Relaxed structures from a DFT study of these cases:
- a Si dangling bond (backed by three C) with B in place of the Si near the interface of SiO2 on the polar faces of 4H-SiC (model 3)
- a Si dangling bond (backed by three C) near the interface of SiO2 on the polar faces of 4H-SiC (model 3)

They can include metastable forms and reference structures, such as a clean host or a free molecule. Learned potentials proposed many of the starting structures, and made any amorphous part.

A periodic cell (BC91H7O62Si118), relaxed in r2SCAN:
279
Lattice="11.0972 0 0 -0.4268 11.089 0 -0.2774 0.1456 26.3739" pbc="T T T"
C 4.121 4.498 0.597
C 3.271 7.487 0.582
C 0.036 0.055 0.74
C 8.03 0.791 0.663
C 5.027 1.528 0.691
C 1.957 2.186 0.744
C 10.128 3.014 0.72
C 7.133 3.767 0.669
C 1.153 5.223 0.736
C 5.506 9.647 0.668
C 9.296 5.969 0.783
C 6.31 6.711 0.75
C 0.331 8.175 0.783
C 8.508 8.985 0.811
C 2.413 10.412 0.833
Si 3.714 2.754 1.227
Si 9.77 1.266 1.266
Si 6.736 2.03 1.301
Si 0.724 3.5 1.327
Si 8.847 4.245 1.312
Si 5.848 4.984 1.296
Si 2.864 5.741 1.258
Si 8.027 7.206 1.334
Si 5.01 7.943 1.292
Si 4.187 10.887 1.274
Si -0.106 6.458 1.358
Si 2.027 8.66 1.367
Si 10.227 9.448 1.397
Si 7.172 10.187 1.361
Si 1.623 0.546 1.612
C 9.729 1.278 3.192
C 6.726 2.023 3.192
C 3.721 2.763 3.158
C 0.746 3.5 3.222
C 8.854 4.238 3.208
C 5.858 4.982 3.187
C 2.884 5.731 3.171
C -0.098 6.46 3.243
C 8.015 7.218 3.221
C 5.008 7.942 3.19
C 7.164 10.165 3.233
C 4.167 10.89 3.191
C 2.039 8.667 3.254
C 10.176 9.427 3.275
C 1.613 0.545 3.403
Si 6.3 0.3 3.841
Si 8.438 2.51 3.83
Si 5.436 3.257 3.814
Si 2.458 4.002 3.822
Si 7.575 5.476 3.829
Si 4.583 6.216 3.825
Si 6.722 8.433 3.84
Si 3.343 1.05 3.88
Si 0.31 1.794 3.9
Si 10.564 4.737 3.853
Si 1.61 6.945 3.864
Si 9.725 7.697 3.87
Si 3.743 9.17 3.854
Si 0.767 9.887 3.938
Si 8.878 10.654 3.865
C 6.301 0.296 5.736
C 8.437 2.511 5.73
C 5.442 3.257 5.716
C 2.462 4.001 5.73
C 10.572 4.739 5.749
C 7.578 5.475 5.727
C 4.587 6.217 5.725
C 6.722 8.428 5.735
C 3.329 1.047 5.769
C 0.321 1.788 5.782
C 1.613 6.951 5.759
C 9.72 7.695 5.762
C 3.742 9.174 5.751
C 0.763 9.902 5.812
C 8.869 10.648 5.758
Si 6.723 2.023 6.348
Si 5.866 4.985 6.348
Si 1.611 0.554 6.404
Si 9.713 1.284 6.381
Si 3.742 2.775 6.37
Si 0.758 3.515 6.384
Si 8.864 4.242 6.352
Si 2.888 5.721 6.375
Si -0.094 6.464 6.382
Si 8.008 7.2 6.361
Si 5.016 7.936 6.369
Si 2.044 8.67 6.405
Si 10.144 9.415 6.404
Si 7.156 10.15 6.365
Si 4.172 10.895 6.381
C 6.721 2.019 8.232
C 8.872 4.245 8.235
C 5.864 4.986 8.237
C 8.015 7.202 8.244
C 1.606 0.555 8.3
C 9.717 1.278 8.259
C 3.734 2.774 8.255
C 0.763 3.514 8.276
C 2.884 5.724 8.269
C -0.088 6.474 8.272
C 5.013 7.933 8.26
C 2.04 8.676 8.295
C 10.147 9.419 8.294
C 7.156 10.142 8.252
C 4.164 10.893 8.265
Si 7.156 3.753 8.838
Si 10.989 0.054 8.931
Si 8.008 0.782 8.864
Si 5.004 1.538 8.877
Si 2.04 2.284 8.926
Si 10.147 3.001 8.878
Si 4.154 4.491 8.896
Si 1.18 5.241 8.915
Si 9.3 5.976 8.872
Si 6.313 6.713 8.87
Si 3.31 7.439 8.925
Si 0.334 8.196 8.935
Si 8.443 8.917 8.909
Si 5.446 9.658 8.885
Si 2.46 10.403 8.92
C 8 0.77 10.737
C 7.16 3.756 10.703
C 4.993 1.538 10.763
C 2.041 2.291 10.839
C 10.148 2.988 10.758
C 4.146 4.495 10.795
C 1.172 5.247 10.822
C 9.318 5.98 10.753
C 6.326 6.718 10.754
C 3.304 7.436 10.838
C 0.342 8.21 10.849
C 8.454 8.908 10.816
C 5.443 9.652 10.771
C 2.455 10.409 10.816
C 10.555 11.145 10.848
Si 6.721 2.024 11.293
Si 8.88 4.244 11.311
Si 5.879 4.99 11.321
Si 9.665 1.285 11.434
Si 0.734 3.521 11.426
Si 8.04 7.166 11.426
Si 5.032 7.922 11.4
Si 7.155 10.138 11.388
Si 4.172 10.894 11.399
Si 1.602 0.558 11.45
Si 3.759 2.783 11.481
Si 2.868 5.709 11.489
Si -0.097 6.489 11.451
Si 2.054 8.699 11.495
Si 10.147 9.419 11.5
C 6.717 2.007 13.104
C 8.907 4.249 13.132
C 5.873 5.015 13.141
C 1.585 0.578 13.334
C 0.693 3.55 13.307
C 5.064 7.885 13.272
C 7.14 10.114 13.262
C 4.193 10.89 13.285
C 9.618 1.27 13.357
C -0.168 6.594 13.395
C 8.177 7.17 13.377
C 2.095 8.729 13.432
C 3.787 2.791 13.464
C 2.838 5.699 13.451
C 10.122 9.308 13.495
B 9.731 7.691 13.57
Si 6.328 0.34 13.781
Si 0.228 1.806 13.849
Si 6.802 8.352 13.848
Si 3.35 1.023 13.929
Si 8.292 2.648 13.87
Si 5.66 3.319 13.906
Si 10.486 4.819 13.889
Si 7.577 5.293 13.891
Si 4.627 6.156 13.873
Si 1.6 7.031 14.04
Si 3.876 9.163 13.97
Si 8.786 10.604 13.999
Si 2.377 3.93 14.057
Si 0.783 9.955 14.071
C 7.186 3.742 15.119
O 6.462 0.553 15.398
O 0.07 1.879 15.46
O 10.207 4.887 15.525
O 4.842 5.944 15.483
O 6.729 8.226 15.473
O 3.405 0.835 15.552
O 4.245 9.135 15.603
O 8.47 10.651 15.636
O 2.037 3.642 15.692
O 1.722 7.208 15.683
O 0.987 10.234 15.718
H 7.189 3.734 16.205
Si 0.993 2.653 16.529
Si 5.572 8.73 16.494
Si 7.128 11.091 16.455
Si 2.371 0.162 16.598
Si 10.502 4.898 17.112
Si 4.704 6.048 17.079
Si 1.847 6.766 17.236
O 1.677 1.443 17.341
O 6.319 9.936 17.279
O 7.931 1.187 17.468
O -0.028 3.434 17.512
O 0.588 5.866 17.539
O 3.167 5.891 17.491
O 5.226 7.526 17.516
O 5.496 4.853 17.799
O 2.701 10.527 17.816
O 9.308 5.51 18.028
O 1.816 7.867 18.422
Si 7.611 1.661 18.958
O 7.039 3.171 18.995
Si 5.726 4.092 19.203
O 10.501 7.654 19.437
Si 2.577 10.529 19.43
Si 9.621 6.273 19.453
O 4.471 3.162 19.627
O 6.539 0.676 19.687
Si 0.904 8.222 19.727
O 9.003 1.613 19.786
O 3.835 9.617 19.917
O 1.154 9.832 19.855
O 8.175 6.68 20.027
O 3.064 0.936 20.065
O 5.987 5.204 20.344
O 10.417 5.168 20.352
O 5.87 7.859 20.512
Si 3.85 2.175 20.763
Si 6.766 6.546 20.795
Si 4.775 8.931 21.04
O 1.354 7.614 21.172
Si 6.285 0.595 21.3
Si 9.056 1.692 21.393
O 5.031 1.537 21.674
O 2.926 3.047 21.756
O 9.414 3.189 21.84
Si 10.357 4.495 21.82
O 5.588 10.153 21.752
O 10.132 0.66 22.003
O 7.608 1.23 21.986
O 3.808 8.133 22.05
O 2.8 5.697 22.094
Si 2.467 7.273 22.3
O 0.696 4.143 22.443
O 7.097 6.381 22.377
Si 2.299 4.252 22.624
O 9.645 5.574 22.769
O 8.738 9.638 23.252
Si 8.256 5.998 23.428
Si 9.502 11.057 23.442
O 2.011 7.595 23.86
O -0.126 11.016 24.111
O 2.709 4.187 24.207
O 8.663 7.279 24.307
Si 8.056 8.742 24.417
O 9.031 0.834 24.462
O 7.782 4.904 24.491
O 6.45 8.618 24.518
O 5.284 4.142 24.601
O 7.137 2.429 24.658
O 3.958 9.114 24.681
O 5.961 11.104 24.659
O 4.077 6.41 24.753
Si 3.166 7.734 25.047
Si 3.919 4.826 25.103
Si 7.593 0.993 25.184
Si 6.761 3.879 25.19
Si 5.383 9.676 25.186
Si 0.823 0.393 25.558
O 1.363 1.967 25.697
O 8.541 9.44 25.785
O 1.746 10.548 25.782
H 4.756 1.657 25.966
H 9.884 3.184 25.995
H 0.822 5.362 26.01
H 6.051 6.856 26.029
H 9.055 6.129 26.068
H 0.054 8.333 26.058

A periodic cell (BC91H7O62Si118, charge -2), relaxed in r2SCAN:
279
Lattice="11.0972 0 0 -0.4268 11.089 0 -0.2774 0.1456 26.3739" pbc="T T T"
C 4.121 4.499 0.597
C 3.271 7.487 0.577
C 0.035 0.054 0.734
C 8.029 0.792 0.66
C 5.026 1.528 0.686
C 1.956 2.186 0.74
C 10.127 3.014 0.716
C 7.131 3.767 0.667
C 1.152 5.222 0.732
C 6.311 6.711 0.745
C 5.507 9.647 0.664
C 9.296 5.968 0.778
C 0.331 8.174 0.778
C 8.508 8.987 0.808
C 2.412 10.411 0.825
Si 3.713 2.753 1.232
Si 9.77 1.267 1.27
Si 6.733 2.03 1.306
Si 0.724 3.499 1.331
Si 8.847 4.244 1.316
Si 5.848 4.984 1.302
Si 2.862 5.741 1.263
Si 8.028 7.206 1.335
Si 5.011 7.942 1.294
Si 4.185 10.887 1.276
Si -0.106 6.457 1.362
Si 2.026 8.66 1.368
Si 10.228 9.447 1.401
Si 7.172 10.186 1.364
Si 1.623 0.546 1.611
C 9.729 1.276 3.186
C 6.725 2.023 3.186
C 3.72 2.761 3.154
C 0.746 3.498 3.217
C 8.853 4.236 3.202
C 5.857 4.981 3.183
C 2.883 5.731 3.167
C -0.098 6.459 3.238
C 8.015 7.217 3.214
C 5.008 7.941 3.183
C 2.038 8.666 3.247
C 7.163 10.164 3.227
C 4.166 10.889 3.183
C 10.176 9.426 3.269
C 1.613 0.543 3.396
Si 6.298 0.299 3.844
Si 8.438 2.508 3.834
Si 5.435 3.256 3.819
Si 2.457 4.001 3.829
Si 7.575 5.475 3.835
Si 4.583 6.216 3.831
Si 6.722 8.431 3.845
Si 3.342 1.048 3.884
Si 0.31 1.792 3.906
Si 10.564 4.736 3.859
Si 1.609 6.944 3.87
Si 9.725 7.695 3.876
Si 3.743 9.169 3.857
Si 0.766 9.886 3.943
Si 8.879 10.653 3.87
C 6.298 0.296 5.726
C 8.437 2.508 5.723
C 5.441 3.256 5.711
C 2.462 3.999 5.725
C 10.572 4.737 5.742
C 7.578 5.473 5.721
C 4.587 6.216 5.72
C 6.722 8.426 5.728
C 3.743 9.173 5.742
C 3.328 1.044 5.763
C 0.32 1.785 5.777
C 1.613 6.949 5.752
C 9.721 7.693 5.755
C 0.762 9.899 5.806
C 8.869 10.646 5.751
Si 1.609 0.55 6.415
Si 9.713 1.281 6.391
Si 6.723 2.021 6.354
Si 3.74 2.773 6.377
Si 0.756 3.512 6.394
Si 8.864 4.239 6.359
Si 5.867 4.984 6.357
Si 2.888 5.72 6.384
Si -0.095 6.463 6.394
Si 8.009 7.198 6.372
Si 5.017 7.935 6.377
Si 2.045 8.668 6.411
Si 10.144 9.412 6.418
Si 7.154 10.15 6.368
Si 4.172 10.893 6.387
C 6.721 2.017 8.226
C 3.732 2.771 8.25
C 8.872 4.241 8.225
C 5.865 4.984 8.231
C 8.016 7.199 8.238
C 7.153 10.142 8.236
C 1.604 0.549 8.295
C 9.717 1.273 8.255
C 0.761 3.51 8.27
C 2.885 5.723 8.263
C -0.088 6.471 8.265
C 5.015 7.931 8.253
C 2.043 8.673 8.282
C 10.146 9.414 8.288
C 4.163 10.89 8.259
Si 7.158 3.753 8.845
Si 8.01 0.777 8.868
Si 5.003 1.535 8.879
Si 2.035 2.278 8.935
Si 10.146 2.997 8.888
Si 4.154 4.49 8.903
Si 1.178 5.238 8.935
Si 9.301 5.973 8.887
Si 6.317 6.712 8.892
Si 3.312 7.438 8.933
Si 0.337 8.193 8.95
Si 8.439 8.917 8.92
Si 5.449 9.655 8.89
Si 2.456 10.398 8.925
Si 10.559 11.132 8.961
C 8.001 0.768 10.733
C 7.161 3.753 10.701
C 9.321 5.956 10.741
C 4.994 1.533 10.755
C 2.038 2.281 10.836
C 10.146 2.98 10.759
C 4.148 4.49 10.788
C 1.164 5.249 10.811
C 6.342 6.716 10.75
C 3.312 7.433 10.835
C 0.376 8.209 10.824
C 8.426 8.918 10.787
C 5.441 9.649 10.768
C 2.455 10.406 10.812
C 10.546 11.112 10.847
Si 6.725 2.021 11.288
Si 8.883 4.246 11.322
Si 5.887 5.001 11.32
Si 1.578 0.538 11.447
Si 9.681 1.262 11.433
Si 0.733 3.531 11.419
Si 5.049 7.905 11.397
Si 7.161 10.13 11.385
Si 4.169 10.887 11.394
Si 3.756 2.78 11.473
Si 2.853 5.705 11.476
Si -0.151 6.548 11.51
Si 8.135 7.188 11.496
Si 2.05 8.692 11.491
Si 10.112 9.278 11.592
C 6.718 1.994 13.095
C 8.908 4.251 13.142
C 5.867 4.998 13.138
C 1.591 0.578 13.335
C 0.697 3.541 13.303
B 9.729 7.692 13.309
C 5.061 7.881 13.275
C 7.151 10.103 13.262
C 4.193 10.882 13.275
C 9.618 1.276 13.359
C 3.787 2.784 13.449
C 2.846 5.692 13.437
C -0.125 6.559 13.396
C 8.141 7.132 13.39
C 2.087 8.724 13.429
C 10.142 9.362 13.522
Si 6.334 0.324 13.764
Si 0.231 1.802 13.841
Si 3.351 1.02 13.909
Si 8.292 2.648 13.867
Si 5.663 3.307 13.897
Si 10.502 4.832 13.882
Si 7.567 5.312 13.901
Si 4.627 6.147 13.855
Si 6.811 8.328 13.851
Si 2.38 3.931 14.033
Si 1.587 7.008 14.023
Si 3.863 9.152 13.957
Si 8.813 10.601 14.001
Si 0.762 9.958 14.069
C 7.17 3.707 15.115
O 6.429 0.534 15.39
O 3.425 0.855 15.542
O 0.09 1.882 15.463
O 10.194 4.855 15.532
O 4.816 5.944 15.481
O 6.72 8.269 15.487
O 4.221 9.142 15.604
O 8.453 10.667 15.648
O 2.06 3.652 15.685
O 1.768 7.211 15.681
O 1.023 10.232 15.732
H 7.181 3.714 16.2
Si 7.102 11.088 16.439
Si 1.023 2.66 16.514
Si 5.55 8.749 16.486
Si 2.396 0.172 16.58
Si 10.517 4.894 17.098
Si 4.69 6.059 17.067
Si 1.854 6.771 17.22
O 1.708 1.454 17.341
O 6.285 9.954 17.3
O 7.889 1.194 17.463
O 0.026 3.45 17.525
O 0.569 5.907 17.538
O 3.163 5.885 17.524
O 5.207 7.537 17.514
O 5.494 4.871 17.806
O 2.732 10.552 17.817
O 9.321 5.48 18.047
O 1.83 7.873 18.42
Si 7.588 1.663 18.947
O 7.029 3.177 19.024
Si 5.72 4.11 19.2
Si 9.641 6.269 19.444
O 10.508 7.659 19.448
Si 2.583 10.539 19.418
O 4.465 3.181 19.646
O 6.519 0.684 19.698
Si 0.917 8.229 19.712
O 8.983 1.603 19.779
O 1.16 9.841 19.849
O 3.832 9.622 19.931
O 8.194 6.675 20.034
O 3.069 0.938 20.083
O 5.985 5.22 20.349
O 10.44 5.183 20.372
O 5.895 7.88 20.512
Si 3.849 2.182 20.77
Si 6.779 6.556 20.786
Si 4.783 8.936 21.038
O 1.368 7.632 21.169
Si 6.276 0.604 21.307
Si 9.047 1.69 21.381
O 5.028 1.55 21.692
O 2.919 3.045 21.768
O 9.413 3.187 21.826
Si 10.357 4.493 21.824
O 5.581 10.161 21.763
O 10.126 0.662 21.998
O 7.605 1.233 21.991
O 3.83 8.114 22.047
O 2.787 5.695 22.093
Si 2.474 7.276 22.293
O 7.101 6.392 22.373
O 0.689 4.133 22.462
Si 2.293 4.251 22.632
O 9.641 5.557 22.786
O 8.738 9.641 23.247
Si 8.25 6.001 23.429
Si 9.499 11.063 23.439
O 2.019 7.599 23.854
O -0.128 11.024 24.105
O 2.705 4.191 24.213
O 8.667 7.285 24.299
Si 8.056 8.746 24.414
O 9.027 0.837 24.456
O 7.761 4.916 24.493
O 6.45 8.623 24.508
O 5.276 4.132 24.6
O 7.141 2.434 24.653
O 4.079 6.407 24.747
O 3.962 9.113 24.675
O 5.96 11.107 24.655
Si 3.169 7.734 25.049
Si 3.917 4.826 25.111
Si 7.591 0.996 25.188
Si 6.754 3.879 25.196
Si 5.385 9.678 25.188
Si 0.819 0.393 25.559
O 1.362 1.967 25.689
O 8.539 9.444 25.779
O 1.744 10.548 25.772
H 4.754 1.658 25.961
H 9.885 3.183 25.992
H 0.823 5.361 26.007
H 6.052 6.852 26.025
H 9.056 6.127 26.064
H 0.053 8.332 26.054

A periodic cell (BC91H7O62Si118), relaxed in HSE06:
279
Lattice="11.0972 0 0 -0.4268 11.089 0 -0.2774 0.1456 26.3739" pbc="T T T"
C 4.113 4.495 0.614
C 3.27 7.485 0.595
C 8.028 0.79 0.682
C 5.024 1.527 0.712
C 10.125 3.015 0.74
C 7.128 3.766 0.687
C 5.503 9.647 0.689
C 0.034 0.056 0.758
C 1.952 2.184 0.758
C 1.149 5.222 0.755
C 9.291 5.97 0.8
C 6.307 6.711 0.77
C 0.33 8.174 0.801
C 8.508 8.981 0.822
C 2.407 10.413 0.84
Si 3.708 2.752 1.248
Si 9.768 1.266 1.286
Si 6.732 2.029 1.319
Si 0.722 3.498 1.349
Si 8.843 4.245 1.33
Si 5.841 4.983 1.312
Si 2.86 5.741 1.274
Si 5.006 7.942 1.309
Si 4.182 10.886 1.292
Si -0.109 6.457 1.377
Si 8.024 7.206 1.356
Si 2.026 8.66 1.381
Si 10.226 9.447 1.415
Si 7.172 10.184 1.375
Si 1.621 0.545 1.631
C 9.727 1.277 3.207
C 6.724 2.023 3.206
C 3.719 2.762 3.173
C 0.744 3.499 3.239
C 8.851 4.237 3.222
C 5.854 4.981 3.2
C 2.882 5.731 3.184
C 8.013 7.216 3.238
C 5.005 7.942 3.204
C 7.163 10.163 3.245
C 4.165 10.889 3.205
C -0.1 6.46 3.258
C 2.038 8.667 3.266
C 10.175 9.427 3.29
C 1.612 0.544 3.42
Si 8.436 2.509 3.841
Si 5.433 3.256 3.825
Si 2.456 4.003 3.835
Si 7.572 5.475 3.841
Si 4.58 6.216 3.837
Si 6.298 0.299 3.851
Si 3.342 1.049 3.892
Si 0.308 1.794 3.913
Si 10.562 4.736 3.865
Si 1.609 6.945 3.875
Si 9.723 7.697 3.882
Si 6.719 8.433 3.852
Si 3.741 9.17 3.866
Si 0.766 9.886 3.95
Si 8.877 10.653 3.876
C 6.299 0.295 5.742
C 8.436 2.511 5.737
C 5.441 3.257 5.724
C 2.462 4.001 5.737
C 7.576 5.474 5.735
C 4.586 6.217 5.732
C 6.72 8.428 5.742
C 3.329 1.047 5.777
C 0.32 1.788 5.791
C 10.571 4.739 5.756
C 1.612 6.952 5.765
C 9.72 7.695 5.769
C 3.741 9.174 5.759
C 0.762 9.902 5.821
C 8.868 10.648 5.765
Si 1.611 0.554 6.409
Si 9.712 1.284 6.385
Si 6.722 2.022 6.351
Si 3.741 2.775 6.374
Si 0.757 3.515 6.389
Si 8.863 4.242 6.356
Si 5.864 4.984 6.352
Si 2.887 5.722 6.379
Si -0.095 6.465 6.386
Si 8.007 7.2 6.364
Si 5.014 7.936 6.373
Si 2.043 8.67 6.41
Si 10.144 9.415 6.409
Si 7.155 10.149 6.368
Si 4.172 10.895 6.386
C 6.721 2.019 8.232
C 8.872 4.245 8.235
C 5.863 4.986 8.238
C 8.016 7.202 8.243
C 1.606 0.555 8.302
C 9.717 1.278 8.259
C 3.733 2.774 8.256
C 0.763 3.515 8.278
C 2.884 5.725 8.27
C -0.088 6.475 8.273
C 5.013 7.933 8.261
C 2.041 8.676 8.296
C 10.147 9.419 8.296
C 7.157 10.141 8.252
C 4.164 10.893 8.266
Si 7.156 3.753 8.833
Si 10.99 0.054 8.93
Si 8.008 0.782 8.86
Si 5.004 1.538 8.874
Si 2.041 2.284 8.926
Si 10.148 3.001 8.874
Si 4.154 4.491 8.895
Si 1.18 5.242 8.914
Si 9.301 5.977 8.868
Si 6.314 6.713 8.866
Si 3.31 7.439 8.925
Si 0.335 8.197 8.934
Si 8.444 8.916 8.907
Si 5.446 9.658 8.883
Si 2.46 10.404 8.919
C 8.002 0.769 10.729
C 7.162 3.756 10.695
C 9.32 5.981 10.745
C 6.328 6.719 10.745
C 4.993 1.538 10.756
C 2.042 2.292 10.835
C 10.15 2.987 10.751
C 4.146 4.495 10.789
C 1.173 5.249 10.817
C 3.305 7.436 10.833
C 0.344 8.211 10.844
C 8.456 8.907 10.81
C 5.444 9.652 10.765
C 2.457 10.41 10.811
C 10.555 11.146 10.844
Si 6.722 2.023 11.279
Si 8.883 4.245 11.297
Si 5.88 4.992 11.307
Si 1.603 0.559 11.441
Si 9.666 1.286 11.426
Si 0.734 3.523 11.416
Si -0.096 6.49 11.443
Si 8.042 7.165 11.416
Si 5.033 7.921 11.389
Si 7.156 10.138 11.377
Si 4.174 10.895 11.391
Si 3.761 2.783 11.476
Si 2.868 5.71 11.482
Si 2.056 8.7 11.488
Si 10.148 9.419 11.493
C 6.719 2.006 13.087
C 8.913 4.25 13.115
C 5.875 5.017 13.122
C 7.142 10.112 13.248
C 1.586 0.582 13.322
C 9.616 1.273 13.346
C 0.693 3.554 13.294
C 5.067 7.884 13.258
C 4.197 10.891 13.275
C 2.838 5.7 13.439
C -0.166 6.598 13.384
C 8.182 7.164 13.361
C 2.099 8.732 13.422
C 3.793 2.793 13.454
C 10.124 9.308 13.481
B 9.733 7.692 13.552
Si 6.334 0.34 13.767
Si 0.229 1.81 13.833
Si 8.291 2.651 13.849
Si 6.807 8.349 13.827
Si 3.352 1.023 13.917
Si 5.665 3.322 13.884
Si 10.487 4.823 13.878
Si 7.579 5.292 13.868
Si 4.628 6.155 13.857
Si 2.379 3.93 14.04
Si 1.601 7.035 14.029
Si 3.883 9.163 13.956
Si 8.789 10.604 13.982
Si 0.786 9.958 14.057
C 7.187 3.745 15.09
O 6.478 0.556 15.38
O 0.069 1.888 15.441
O 6.742 8.217 15.449
O 3.404 0.831 15.537
O 10.206 4.897 15.512
O 4.844 5.935 15.464
O 4.262 9.129 15.583
O 8.478 10.648 15.617
O 2.039 3.642 15.669
O 1.72 7.216 15.671
O 0.985 10.241 15.701
H 7.188 3.738 16.175
Si 7.138 11.084 16.436
Si 0.994 2.661 16.506
Si 5.587 8.719 16.468
Si 2.365 0.168 16.583
Si 10.508 4.908 17.098
Si 4.707 6.045 17.058
Si 1.848 6.779 17.224
O 1.675 1.452 17.317
O 6.331 9.926 17.251
O 7.938 1.171 17.458
O -0.02 3.445 17.49
O 0.593 5.875 17.521
O 3.171 5.911 17.472
O 5.245 7.516 17.488
O 5.484 4.843 17.782
O 2.685 10.538 17.809
O 9.323 5.516 18.025
O 1.814 7.869 18.418
Si 7.613 1.651 18.942
O 7.035 3.158 18.967
Si 5.73 4.087 19.183
Si 9.621 6.285 19.448
O 10.508 7.658 19.438
Si 2.572 10.538 19.422
O 4.475 3.167 19.626
O 6.539 0.674 19.673
Si 0.91 8.226 19.726
O 9 1.598 19.775
O 3.829 9.626 19.909
O 1.156 9.834 19.852
O 8.172 6.708 20
O 3.06 0.945 20.058
O 6.01 5.204 20.313
O 10.394 5.187 20.369
O 5.858 7.853 20.507
Si 3.849 2.179 20.756
Si 6.771 6.55 20.774
Si 4.771 8.935 21.027
O 1.362 7.624 21.172
Si 6.284 0.596 21.282
Si 9.057 1.675 21.381
O 5.029 1.531 21.657
O 5.592 10.154 21.73
O 2.936 3.057 21.753
O 9.438 3.166 21.817
Si 10.356 4.486 21.821
O 10.117 0.64 22.01
O 7.603 1.234 21.967
O 3.807 8.147 22.044
O 2.801 5.707 22.098
O 7.112 6.37 22.35
Si 2.472 7.282 22.301
O 0.704 4.148 22.425
Si 2.303 4.259 22.62
O 9.633 5.522 22.805
O 8.762 9.627 23.28
Si 8.242 5.986 23.428
Si 9.501 11.057 23.458
O 2.028 7.598 23.865
O -0.128 11.047 24.129
O 2.703 4.192 24.204
O 8.657 7.269 24.296
Si 8.067 8.735 24.436
O 9.017 0.818 24.474
O 7.731 4.924 24.503
O 6.462 8.633 24.54
O 5.262 4.107 24.629
O 7.151 2.434 24.678
O 3.97 9.103 24.7
O 5.949 11.111 24.688
O 4.077 6.396 24.773
Si 3.907 4.815 25.118
Si 3.175 7.726 25.059
Si 7.587 0.994 25.204
Si 6.746 3.875 25.209
Si 5.387 9.677 25.209
Si 0.821 0.402 25.58
O 1.363 1.971 25.732
O 8.554 9.408 25.813
O 1.741 10.56 25.807
H 4.753 1.656 25.988
H 9.883 3.183 26.017
H 0.818 5.358 26.032
H 9.044 6.134 26.085
H 6.048 6.858 26.05
H 0.051 8.332 26.078
